Formula	Symmetry	Case	Functional	Result	experiment
Li2MgTiO4	I-4m2	-	HSE06	computed Eg^dir 3.52 eV	-
Ta2OsPtSn2	P-4m2	NSP calculation	r2SCAN	shear modulus 78 GPa; elastic modulus (E) 206 GPa	-
SrPdGe	P213	-	PBE	heat of formation -0.7 eV per atom	-
SrAg3O4	Pm-3n	-	r²SCANh	magnetization M 0.0 μB/atom	-
BeMn2O4	I41/amd	-	r²SCAN+U	maximum local magnetic moment 3.29 μB; μ_0M_s 0.00 T; ferromagnetic stabilization energy relative to the lowest competing magnetic order -76 meV per magnetic atom	-
MgPdO2(OH)2	Pm	-	HSE06+D3	computed band-gap energy 3.1 eV	-
CsCuHg2I6	P21	-	r²SCAN+rVV10	magnetization M 0.0 μB/atom	-
Ba2OSe	P4/nmm	start: r²SCAN	G0W0@r²SCAN	minimum direct G0W0 band gap (r2SCAN starting point) 3.73 eV; Eg,dir − Eg (G0W0 on r2SCAN) 0.04 eV	-
CaCdC	F-43m	-	r2SCAN	V/N 19 Å³/atom	-
ReBe20B2	Fd-3m	-	r2SCAN	V/N 8 Å³/atom	-
FeF2	P-31m	-	r²SCAN+U+rVV10	maximum local magnetic moment 3.48 μB; μ_0M_s 0.44 T; ferromagnetic stabilization energy relative to the lowest competing magnetic order -22 meV per magnetic atom	FeF2 (P42/mnm): ordered moment = 4 μB (for Fe, 23 K); FeF2 (amorphous): saturation moment per atom = 1.3 μB (film, approximate; saturated at high field, below 21 K, magnetization)
V3BeN	Cmcm	-	r2SCAN	compression modulus 230 GPa	-
BaAg2Te2	I4/mmm	-	HSEsol	V/N 28 Å³/atom	-
CeInPaO6	Cmcm	-	r²SCAN+U	heat of formation -3.3 eV per atom	-
C3N3Cl3	C2/c	-	r²SCAN+D4	mass per unit volume 1.99 g/cm³; formation energy ΔEcp relative to the most competing phases 102 meV/atom	-
Tl2CdPdF6	Fm-3m	-	r2SCAN	V/N 17 Å³/atom	-